- rhombohedral CaCuAu4Ga2 (R-3m): r2SCAN meta-GGA C_abs/V of a small sphere in water (400–700 nm) 22 μm²/μm³, C_abs/V of a small sphere in water (700–1350 nm) 2.9 μm²/μm³
- cubic MgNiRhAl (F-43m): r2SCAN meta-GGA C_abs/V of a small sphere in water (400–700 nm) 23 μm²/μm³, C_abs/V of a small sphere in water (700–1350 nm) 6.6 μm²/μm³
- β1-NiZn (P4/mmm): r2SCAN meta-GGA C_abs/V of a small sphere in water (400–700 nm) 28 μm²/μm³, C_abs/V of a small sphere in water (700–1350 nm) 5.7 μm²/μm³
- rhombohedral RhS2Br12 (R-3m): r²SCAN+rVV10 C_abs/V of a small sphere in water (400–700 nm) 11 μm²/μm³, C_abs/V of a small sphere in water (700–1350 nm) 2.0 μm²/μm³
- Sc5ZrRh6 (Cmmm): r2SCAN meta-GGA C_abs/V of a small sphere in water (400–700 nm) 20 μm²/μm³, C_abs/V of a small sphere in water (700–1350 nm) 6.6 μm²/μm³
- cubic La4PtGa12 (Im-3m): r2SCAN meta-GGA C_abs/V of a small sphere in water (400–700 nm) 13 μm²/μm³, C_abs/V of a small sphere in water (700–1350 nm) 3.6 μm²/μm³
- BaPdGe2 (Cmcm): r2SCAN meta-GGA C_abs/V of a small sphere in water (400–700 nm) 22 μm²/μm³, C_abs/V of a small sphere in water (700–1350 nm) 8.6 μm²/μm³
- orthorhombic ZrRhPtCu (Pmmm): r2SCAN meta-GGA C_abs/V of a small sphere in water (400–700 nm) 7.0 μm²/μm³, C_abs/V of a small sphere in water (700–1350 nm) 1.8 μm²/μm³
- tetragonal Ce4AmN5 (I4/mmm): r2SCAN meta-GGA C_abs/V of a small sphere in water (400–700 nm) 12 μm²/μm³, C_abs/V of a small sphere in water (700–1350 nm) 12 μm²/μm³
- tetragonal Mn3Ir (P4/mmm): r2SCAN meta-GGA C_abs/V of a small sphere in water (400–700 nm) 11 μm²/μm³, C_abs/V of a small sphere in water (700–1350 nm) 3.3 μm²/μm³
- Sr4Pt2Ga3 (C2/m): r2SCAN meta-GGA C_abs/V of a small sphere in water (400–700 nm) 31 μm²/μm³, C_abs/V of a small sphere in water (700–1350 nm) 5.8 μm²/μm³
- cubic SrAg3Co4O12 (Im-3): r²SCAN+U C_abs/V of a small sphere in water (400–700 nm) 16 μm²/μm³, C_abs/V of a small sphere in water (700–1350 nm) 10 μm²/μm³
- HfPd4Zn2Sn (P4/mmm): r2SCAN meta-GGA C_abs/V of a small sphere in water (400–700 nm) 17 μm²/μm³, C_abs/V of a small sphere in water (700–1350 nm) 7.5 μm²/μm³
- Ag5Sn3 (Cmcm): r2SCAN meta-GGA C_abs/V of a small sphere in water (400–700 nm) 12 μm²/μm³, C_abs/V of a small sphere in water (700–1350 nm) 2.6 μm²/μm³
- hexagonal HfZnAl (P-6m2): r2SCAN meta-GGA C_abs/V of a small sphere in water (400–700 nm) 12 μm²/μm³, C_abs/V of a small sphere in water (700–1350 nm) 5.4 μm²/μm³
- monoclinic MgAu4Bi5 (C2/m): r²SCAN+rVV10 C_abs/V of a small sphere in water (400–700 nm) 12 μm²/μm³, C_abs/V of a small sphere in water (700–1350 nm) 3.4 μm²/μm³